DFT results

## MgAl2Se4 (space group Ima2), C2 order
SCAN results
calculated bandgap: 2.1 eV